{"formula": "amorphous multicomponent oxide with In, Ga and Zn cations in a mole ratio of 3:2:1", "case": "In atom (bonded to 6 O; 2.92 Å from the defect) at interstitial H (charge -1; as H on metal; nearest metals Ga at 1.7 Å, In at 2.1 Å, In at 2.1 Å, In at 2.9 Å and Ga at 3.2 Å)", "xc": "r²SCAN", "remark": "such values missed their lab check, which had only other elements; a learned potential made the glass; usually not the lowest form at this charge", "¹¹⁵In NMR quadrupolar coupling parameter C_Q [MHz]": 143, "asymmetry ηQ of the quadrupole coupling tensor": 0.64}